When an O dangling bond (backed by three Hf) with added H near the interface of amorphous HfO2 on monolayer WS2 (1.9 Å into the a-HfO$_{2}$ from interface 1) is calculated with HISS (remark: one site in one model; shallow levels aren't counted; a lower structure may be missing), the stable net charge for a Fermi energy anywhere between the band edges of the WS$_{2}$ monolayer is 0.00 e.